Simulation summary

KCmGeS₄ (P2₁) by r2SCAN+rVV10 → electrons per atom (filled shells, K 3p) 6.0, band centre from the valence band top (filled shells, K 3p) -12.83 eV, electrons per atom (filled shells, Cm 6d) 1.8, electrons per atom (filled shells, Cm 5f) 7.1, band centre from the valence band top (filled shells, Cm 5f) -2.19 eV, electrons per atom (filled shells, Ge 4s) 1.1
Y₈BTe₄Se₃ (R3̄m) by r2SCAN+rVV10 → electrons per atom (filled shells, Te 5p) 4.6, band centre from the Fermi level (filled shells, Te 5p) -4.01 eV, electrons per atom (filled shells, Se 4p) 4.6, band centre from the Fermi level (filled shells, Se 4p) -5.11 eV
CaEuAl3O7 (P21) by r2SCAN → electrons per atom (filled shells, Eu 5d) 1.1, band centre from the valence band top (filled shells, Eu 5d) -2.43 eV, electrons per atom (filled shells, Eu 4f) 6.2, band centre from the valence band top (filled shells, Eu 4f) -0.79 eV, electrons per atom (filled shells, Al 3p) 0.7, band centre from the valence band top (filled shells, Al 3p) -3.10 eV
cadmium chromium oxide Cd₂Cr₂O₇ (P1̄) by r2SCAN+U → electrons per atom (filled shells, Cd 4d) 9.9, band centre from the valence band top (filled shells, Cd 4d) -7.70 eV, electrons per atom (filled shells, Cr 3d) 3.9, band centre from the valence band top (filled shells, Cr 3d) -4.63 eV, electrons per atom (filled shells, O 2p) 4.9, band centre from the valence band top (filled shells, O 2p) -3.93 eV
C₃H₅N₇O₇ (Pc) by r2SCAN+rVV10 → electrons per atom (filled shells, N 2p) 2.6, band centre from the valence band top (filled shells, N 2p) -6.38 eV
Rh-Ti-In compound Rh₂TiIn (P4/mmm) by r2SCAN → electrons per atom (filled shells, In 5p) 2.2, band centre from the Fermi level (filled shells, In 5p) -4.02 eV
Ni-Ir-Sn compound NiIrSn₂ (Pnnm) by r2SCAN → electrons per atom (filled shells, Ni 3d) 8.9, band centre from the Fermi level (filled shells, Ni 3d) -1.71 eV, electrons per atom (filled shells, Ir 5d) 8.2, band centre from the Fermi level (filled shells, Ir 5d) -2.79 eV, electrons per atom (filled shells, Sn 5s) 1.5, band centre from the Fermi level (filled shells, Sn 5s) -7.60 eV
Sc₂Cu₂Ge₄O₁₃ (P2₁/m) by r2SCAN+U → electrons per atom (filled shells, Cu 3d) 9.2, band centre from the valence band top (filled shells, Cu 3d) -2.93 eV, electrons per atom (filled shells, Sc 3d) 1.1, band centre from the valence band top (filled shells, Sc 3d) -3.01 eV, electrons per atom (filled shells, Ge 4s) 0.5, band centre from the valence band top (filled shells, Ge 4s) -7.41 eV
ordered Zr₀.₇₅Ti₀.₂₅Bi (Pmmn) by r2SCAN+rVV10 → electrons per atom (filled shells, Bi 6p) 3.5, band centre from the Fermi level (filled shells, Bi 6p) -2.92 eV
zirconium chromium zinc carbide Zr₂Cr₄Zn₃C₃ (C2/c) by r2SCAN → electrons per atom (filled shells, C 2p) 3.3, band centre from the Fermi level (filled shells, C 2p) -4.27 eV
Ba3CaRh2O9 (C2/c) by r2SCAN → electrons per atom (filled shells, Ba 5p) 5.9, band centre from the Fermi level (filled shells, Ba 5p) -11.69 eV, electrons per atom (filled shells, Rh 4d) 6.7, band centre from the Fermi level (filled shells, Rh 4d) -4.46 eV, electrons per atom (filled shells, O 2p) 5.1, band centre from the Fermi level (filled shells, O 2p) -2.92 eV
C15H10Br2N2O2 (P-1) by r2SCAN+rVV10 → electrons per atom (filled shells, N 2p) 3.4, band centre from the valence band top (filled shells, N 2p) -4.11 eV, electrons per atom (filled shells, Br 4p) 5.0, band centre from the valence band top (filled shells, Br 4p) -3.35 eV
Fe-Ni-Rh compound FeNi₄Rh₄ (I4/mmm) by r2SCAN → electrons per atom (filled shells, Fe 3d) 6.5, band centre from the Fermi level (filled shells, Fe 3d) -3.34 eV, electrons per atom (filled shells, Ni 3d) 8.8, band centre from the Fermi level (filled shells, Ni 3d) -2.08 eV, electrons per atom (filled shells, Rh 4d) 8.3, band centre from the Fermi level (filled shells, Rh 4d) -3.03 eV
nickel manganese oxide NiMn₃O₈ (R3̄m) by r2SCAN+U+rVV10 → electrons per atom (filled shells, Ni 3d) 8.0, band centre from the valence band top (filled shells, Ni 3d) -3.72 eV, electrons per atom (filled shells, Mn 3d) 4.8, band centre from the valence band top (filled shells, Mn 3d) -3.79 eV, electrons per atom (filled shells, O 2p) 4.8, band centre from the valence band top (filled shells, O 2p) -2.88 eV
Mg-Ga compound Mg₂Ga (P6̄2m) by r2SCAN → electrons per atom (filled shells, Ga 4s) 1.6, band centre from the Fermi level (filled shells, Ga 4s) -6.33 eV, electrons per atom (filled shells, Ga 4p) 3.6, band centre from the Fermi level (filled shells, Ga 4p) -2.44 eV
Mn₂Ba₂P₂N (C2/m) by r2SCAN → electrons per atom (filled shells, N 2p) 4.5, band centre from the Fermi level (filled shells, N 2p) -2.87 eV
C₂H₇N (P2₁/c) by r2SCAN+rVV10 → electrons per atom (filled shells, C 2p) 3.1, band centre from the valence band top (filled shells, C 2p) -4.59 eV, electrons per atom (filled shells, H 1s) 0.6, band centre from the valence band top (filled shells, H 1s) -4.99 eV, electrons per atom (filled shells, N 2p) 4.1, band centre from the valence band top (filled shells, N 2p) -3.80 eV
Rb2TlRuCl6 (I4/m) by r2SCAN+rVV10 → electrons per atom (filled shells, Rb 4p) 6.0, band centre from the valence band top (filled shells, Rb 4p) -10.43 eV, electrons per atom (filled shells, Tl 6s) 1.9, band centre from the valence band top (filled shells, Tl 6s) -4.14 eV, electrons per atom (filled shells, Tl 6p) 0.9, electrons per atom (filled shells, Ru 4d) 6.6
CeEuAgTe3 (Cmcm) by r2SCAN+rVV10 → electrons per atom (filled shells, Ag 4d) 9.8, band centre from the valence band top (filled shells, Ag 4d) -5.05 eV, electrons per atom (filled shells, Ce 5d) 1.9, electrons per atom (filled shells, Ce 4f) 1.3, band centre from the valence band top (filled shells, Ce 4f) -0.49 eV, electrons per atom (filled shells, Eu 5d) 1.4
gadolinium iron boride GdFe₂B₂ (I4/mmm) by r2SCAN → electrons per atom (filled shells, Gd 5d) 2.2, band centre from the Fermi level (filled shells, Gd 5d) -3.14 eV, electrons per atom (filled shells, Gd 4f) 7.0, band centre from the Fermi level (filled shells, Gd 4f) -4.80 eV, electrons per atom (filled shells, Fe 3d) 6.7, band centre from the Fermi level (filled shells, Fe 3d) -2.82 eV
BaSm2ZnO5 (Pnma) by r2SCAN → electrons per atom (filled shells, Ba 5p) 5.9, band centre from the valence band top (filled shells, Ba 5p) -11.51 eV, electrons per atom (filled shells, Sm 5d) 1.3, band centre from the valence band top (filled shells, Sm 5d) -2.69 eV, electrons per atom (filled shells, Zn 3d) 9.9, band centre from the valence band top (filled shells, Zn 3d) -5.06 eV
rubidium silver lanthanum bromide RbAgLaBr₅ (C2/c) by r2SCAN+rVV10 → electrons per atom (filled shells, Rb 4p) 6.0, band centre from the valence band top (filled shells, Rb 4p) -9.58 eV, electrons per atom (filled shells, Ag 4d) 9.9, band centre from the valence band top (filled shells, Ag 4d) -1.77 eV, electrons per atom (filled shells, La 5d) 1.6, electrons per atom (filled shells, La 4f) 0.2
strontium platinum arsenide Sr₃Pt₄As₄ (Pmmm) by r2SCAN → electrons per atom (filled shells, Pt 5d) 9.1, band centre from the Fermi level (filled shells, Pt 5d) -3.26 eV, electrons per atom (filled shells, As 4s) 1.7, band centre from the Fermi level (filled shells, As 4s) -11.56 eV, electrons per atom (filled shells, As 4p) 3.9, band centre from the Fermi level (filled shells, As 4p) -3.72 eV
Ti-Ni-Sn compound TiNi₆Sn (P4/mmm) by r2SCAN → electrons per atom (filled shells, Ti 3d) 2.9, band centre from the Fermi level (filled shells, Ti 3d) -2.72 eV, electrons per atom (filled shells, Ni 3d) 8.9, band centre from the Fermi level (filled shells, Ni 3d) -1.98 eV, electrons per atom (filled shells, Sn 5s) 1.5, band centre from the Fermi level (filled shells, Sn 5s) -8.69 eV
YRbGeS₃ (P2₁/m) by r2SCAN+rVV10 → electrons per atom (filled shells, S 3p) 4.8, band centre from the valence band top (filled shells, S 3p) -2.46 eV
plutonium antimonide Pu₃Sb (Pm3̄m) by r2SCAN+rVV10 → electrons per atom (filled shells, Sb 5p) 3.1, band centre from the Fermi level (filled shells, Sb 5p) -3.35 eV
In₄SbS₈ (Cm) by r2SCAN+rVV10 → electrons per atom (filled shells, S 3p) 4.6, band centre from the Fermi level (filled shells, S 3p) -2.43 eV
potassium plutonium chloride K₃PuCl₆ (R3̄) by r2SCAN+U → electrons per atom (filled shells, K 3p) 6.0, band centre from the valence band top (filled shells, K 3p) -12.88 eV, electrons per atom (filled shells, Pu 6d) 1.8, electrons per atom (filled shells, Pu 5f) 5.2, band centre from the valence band top (filled shells, Pu 5f) -0.60 eV, electrons per atom (filled shells, Cl 3p) 5.6
calcium rhodium phosphide CaRh₃P₂ (C2/m) by r2SCAN → electrons per atom (filled shells, Rh 4d) 8.4, band centre from the Fermi level (filled shells, Rh 4d) -2.97 eV, electrons per atom (filled shells, P 3p) 3.6, band centre from the Fermi level (filled shells, P 3p) -4.73 eV
BaSbBr (P2₁/m) by r2SCAN+rVV10 → electrons per atom (filled shells, Ba 5p) 5.9, band centre from the Fermi level (filled shells, Ba 5p) -14.09 eV, electrons per atom (filled shells, Sb 5s) 1.8, band centre from the Fermi level (filled shells, Sb 5s) -9.00 eV, electrons per atom (filled shells, Sb 5p) 3.8, band centre from the Fermi level (filled shells, Sb 5p) -2.31 eV
(NH₄)₂SO₄ (diammonium sulfate) (Pna2₁) by r2SCAN+rVV10 → electrons per atom (filled shells, O 2p) 4.9, band centre from the valence band top (filled shells, O 2p) -2.31 eV
lanthanum gallium oxide La₄Ga₂O (I4/mmm) by r2SCAN → electrons per atom (filled shells, La 5d) 1.9, band centre from the Fermi level (filled shells, La 5d) -1.85 eV, electrons per atom (filled shells, La 4f) 0.1, band centre from the Fermi level (filled shells, La 4f) -1.88 eV, electrons per atom (filled shells, Ga 4s) 1.2, band centre from the Fermi level (filled shells, Ga 4s) -5.66 eV